DFT (LDA) run on Hf3Ti2Se9Te (space group P3m1), Te_Ti⁰ defect (next to 6 Se), 45-atom cell finished: N(E) within ~0.4 eV of EF = 0.255 states/eV per atom
DFT (LDA) run on NbV3Te8 (space group R-3m) finished: N(E) within ~0.4 eV of EF = 0.796 states/eV per atom, spin polarisation of the electronic states near the Fermi level = 23.69 %, maximum site-projected spin moment = 0.956 μB
SCAN+rVV10 run on Mg14InBi (space group P-6m2) finished: N(E) within ~0.4 eV of EF = 0.402 states/eV per atom
hybrid DFT (HSE06) run on CaAgAl6 (space group P4/mmm), Ge substituting for Al (4-fold site), 1 in 24 finished: N(E) within ~0.4 eV of EF = 0.221 states/eV per atom
DFT (r2SCAN) run on VCuAl (space group P4/nmm), W_V defect, 1 in 8 finished: N(E) within ~0.4 eV of EF = 0.488 states/eV per atom
r²SCAN+SOC run on Ti4C3Bi (space group P6_3/mmc) finished: N(E) within ~0.4 eV of EF = 0.469 states/eV per atom
r²SCAN+rVV10 run on Ni2Ge (space group P63/mmc) finished: N(E) within ~0.4 eV of EF = 0.541 states/eV per atom
r²SCAN+SOC run on Ti3Al7 (space group P-1), Sn_Al defect (site 3 of 4), 1 in 21 finished: N(E) within ~0.4 eV of EF = 0.450 states/eV per atom
r²SCAN+rVV10 run on SrCuCrAs2 (space group I-4m2), Zr_Sr defect, 1 in 5 finished: N(E) within ~0.4 eV of EF = 0.358 states/eV per atom, spin polarisation of the electronic states near the Fermi level = 82.04 %, total spin moment per cell = 17 μB, maximum site-projected spin moment = 3.495 μB
vdW-DF-C09 run on Hf2PdNiSi4 (space group Pm), Sb substituting for Si (site 4 of 4), 1 in 16 finished: N(E) within ~0.4 eV of EF = 0.484 states/eV per atom
DFT (r2SCAN) run on MoNi2Si3 (space group Pmc21), neutral Ni-on-Si antisite (9-fold site), 24-atom cell finished: N(E) within ~0.4 eV of EF = 0.468 states/eV per atom
r²SCAN+SOC run on rutile RuO2, Co_Ru defect, 25% Co finished: N(E) within ~0.4 eV of EF = 0.521 states/eV per atom
DFT-PBEsol run on MoWSi3C5 (space group Cm) finished: N(E) within ~0.4 eV of EF = 0.407 states/eV per atom, energy of mixing ΔE_mix (reference states: W2Si3C5 and Mo2Si3C5, both in space group Imm2) = -0.198 meV per atom
HISS run on NiAgAl2 (space group P4/mmm) finished: N(E) within ~0.4 eV of EF = 0.183 states/eV per atom
DFT (r2SCAN) run on Sc3Zn7Ga2 (space group C2/m), Cd_Ga defect, 1 in 6 finished: N(E) within ~0.4 eV of EF = 0.572 states/eV per atom
DFT (r2SCAN) run on Fe7Rh (space group Im-3m), neutral Fe vacancy (next to 6 Fe and 2 Rh), 32-atom cell finished: N(E) within ~0.4 eV of EF = 0.616 states/eV per atom, spin polarisation of the electronic states near the Fermi level = -57.18 %, total spin moment per cell = 78.48 μB, maximum site-projected spin moment = 3.045 μB
DFT-PBEsol run on NbMoNi2Al4 (space group P-4m2), Mo_Al⁰ defect (next to 4 Al, 2 Mo, 2 Nb and 4 Ni), 32-atom cell finished: N(E) within ~0.4 eV of EF = 0.838 states/eV per atom
DFT (r2SCAN) run on TaNiGa (space group P31m), Ge_Ga defect, 1 in 9 finished: N(E) within ~0.4 eV of EF = 0.558 states/eV per atom
DFT-PBEsol run on MnPtPd2 (space group P4/mmm), Pt_Mn⁰ defect, 32-atom cell finished: N(E) within ~0.4 eV of EF = 1.052 states/eV per atom, spin polarisation of the electronic states near the Fermi level = 17.01 %, total spin moment per cell = 30.59 μB, maximum site-projected spin moment = 3.888 μB
DFT-PBEsol run on Ir3PtGe4 (space group Pm), As_Ge defect (next to 4 Ir and 2 Pt), 1 in 16 finished: N(E) within ~0.4 eV of EF = 0.331 states/eV per atom
DFT (r2SCAN) run on Sr3Zn3Al (space group P-1), V_Zn⁰ defect (next to 1 Al and 1 Zn), 28-atom cell finished: N(E) within ~0.4 eV of EF = 0.677 states/eV per atom
DFT-PBEsol run on Mo4W2Si3 (space group C2) finished: N(E) within ~0.4 eV of EF = 0.497 states/eV per atom, energy of mixing ΔE_mix (reference states: W2Si and Mo2Si, both in space group P-31m) = -6.556 meV per atom
r²SCAN+D3(BJ) run on TiVInC (space group P-3m1), neutral V vacancy, 32-atom cell finished: N(E) within ~0.4 eV of EF = 0.420 states/eV per atom, spin polarisation of the electronic states near the Fermi level = 3.16 %, total spin moment per cell = 1.694 μB, maximum site-projected spin moment = 0.650 μB
DFT (LDA) run on Pd13Te3 (space group Fd-3m) finished: N(E) within ~0.4 eV of EF = 0.636 states/eV per atom